Computed values

| Compound | Space group | System | Functional | Remark | Magnetization M [Bohr magnetons per atom] |
|---|---|---|---|---|---|
| LaTiSc2O6 | R32 | - | DFT (PBEsol) | - | 0.10 |
| Li2NiCo3O8 | R3m | at 6 GPa | DFT (PBE) | - | 0.07 |
| rhombohedral MgNiTi₂O₆ | R3, #146 | (0001) plane strained biaxially by +2% | r2SCAN meta-GGA | - | 0.20 |
| trigonal Rb₂Sb₂Ni₂O₇ | P3̄m1, #164 | - | PBE+U | - | 0.00 |
| DyPtBi | F-43m | -1.5% biaxial strain in the (001) plane | r2SCAN meta-GGA | doubtful: the cells may be in different spin or electronic states, so their differences needn't come from the stated change | 1.61 |
| trigonal MnFePt | P3m1, #156 | - | DFT-LDA | not the ground state | 1.93 |
| HFeSe2 | Pnnm | +2.4% biaxial strain in the (001) plane | PW91 | - | 0.29 |
| cubic SrMn₃V₄O₁₂ | Im3̄, #204 | - | DFT (PBE) | - | 0.95 |